Compound & Symmetry & Case & Theory & Remark & Result \\
\hline
BrHIn & Immm & - & HSE06 & - & calculated bandgap 2.00 eV \\
indium chromium oxide (InCrO$_{2}$) & R$\bar{3}$m & biaxial ε$_{∥}$ = +0.5%, (11$\bar{2}$0) plane & HSE06 & - & softest optical mode frequency at q = 0 (negative if unstable) 69.84 cm-1 \\
Fr2BaSrF6 & Fm-3m & +1% biaxial strain in the (111) plane & r2SCAN & - & E(ε) − E(0) 0.701 meV atom⁻¹; avg. in-plane stress (+ = tension) 0.475 GPa \\
K$_{3}$Lu$_{3}$S$_{5}$Se & P31m & - & r2SCAN+D3(BJ) & - & heat of formation -2.16 eV atom⁻¹ \\
Co$_{2}$PSiY & I4mm & - & r2SCAN & - & D(E) averaged from about 0.2 eV below to about 0.2 eV above E$_{F}$ 0.419 states/eV per atom; spin polarization near the Fermi level 16.31 %; largest atomic spin magnetic moment 0.730 Bohr magnetons \\
ordered Mg$_{0.2}$Hg$_{0.8}$S & I$\bar{4}$m2 & - & PBEsol & - & bulk modulus 59 GPa \\
CdGeAsSb & Cc & - & HSE06 & doubtful: it includes the strain energy of another functional's geometry & heat of formation -0.08 eV atom⁻¹ \\
MoPt$_{3}$Al$_{2}$ intermetallic & P4/mmm & at the lattice parameters of MoRu$_{3}$Al$_{2}$ & HSE06 & - & calculated bandgap 0.00 eV \\
Al4AsS3 & I4/mmm & +2.4% uniaxial strain along [001] & HSE06 & - & calculated bandgap 0.00 eV \\
In3AlAs4 & Pmm2 & - & r2SCAN & - & softest optical mode frequency at q = 0 (negative if unstable) 52.30 cm-1; isotropic average of the lattice thermal conductivity tensor at 300 K 16.24 W/(m K); direction-averaged lattice contribution to the thermal conductivity at 300 K with every element isotopically pure 16.26 W/(m K) \\
ordered In$_{0.5}$Ga$_{0.25}$Al$_{0.25}$Sb$_{0.5}$As$_{0.5}$ & P1 & - & PBEsol & - & volume per atom 28.2 Å³ per atom \\
ordered In$_{0.2}$Ga$_{0.4}$Al$_{0.4}$Sb & I$\bar{4}$m2 & - & r2SCAN & - & softest optical mode frequency at q = 0 (negative if unstable) 40.73 cm-1; isotropic average of the lattice thermal conductivity tensor at 300 K 16.34 W/(m K); lattice thermal conductivity perpendicular to the c axis at 300 K 19.26 W/(m K); direction-averaged lattice contribution to the thermal conductivity at 300 K with every element isotopically pure 16.58 W/(m K) \\
Cs2RbKClF3 & Pm, No. 6 & - & PBEsol & - & calculated bandgap 5.05 eV \\
K2SnH6 & Fm-3m & - & r2SCAN & - & softest optical mode frequency at q = 0 (negative if unstable) 110.6 cm-1 \\
scandium orthoniobate & I4$_{1}$/a & - & r2SCAN+D3(BJ)-ATM & - & average high-frequency dielectric constant 5.172; directionally averaged long-wavelength refractive index 2.274; refractive index difference n$_{e}$ − n$_{o}$ -0.130 \\
stannic sulfide & R$\bar{3}$m & uniaxial [1$\bar{1}$00] strain of +3% & HSE06+D3(BJ) & - & softest optical mode frequency at q = 0 (negative if unstable) 27.69 cm-1 \\
C$_{2}$N$_{2}$Se$_{2}$Sn & P$\bar{1}$ & - & MGGAC & - & electron effective mass m* 1.17 m₀ \\
BaHfBi2 & R-3m & - & PET-OMat-S (machine-learned potential) & - & softest optical mode frequency at q = 0 (negative if unstable) 70.20 cm-1 \\
barium ruthenium thallium oxide (Ba$_{2}$RuTlO$_{6}$) & Fm$\bar{3}$m & - & MACE-MPA-0 (machine-learned potential) & not the ground state & arithmetic mean of the Voigt and Reuss shear moduli 47.21 GPa; modulus of elasticity (Hill average) 123.9 GPa; C11 177.8 GPa; C12 75.58 GPa; C44 44.79 GPa; ν$_{H}$ 0.312 \\
TaW5 & Cmmm & - & PET-OMat-S (machine-learned potential) & - & bulk modulus 277 GPa \\
GeSi7 & P-4m2 & -4.5% uniaxial strain along [001] & r2SCAN & - & volume per atom 20.0 Å³ per atom \\
Na2AgAsSe4 & I-4 & - & MACE-MPA-0 (machine-learned potential) & - & C44 5.44 GPa; ν$_{H}$ 0.396; longitudinal wave velocity of the polycrystalline aggregate 2.593 km/s; aggregate shear-wave velocity V$_{S}$ 1.076 km/s; Debye temperature (elastic) 120.6 K \\
CdZn3Se2Te2 & Cm & - & PBEsol & doubtful & average high-frequency dielectric constant 8.293; directionally averaged long-wavelength refractive index 2.880 \\
gold indium palladium antimonide (Au$_{2}$InPd$_{2}$Sb) & P$\bar{4}$m2 & - & PET-OMAD-S (machine-learned potential) & - & heat of formation -0.13 eV atom⁻¹ \\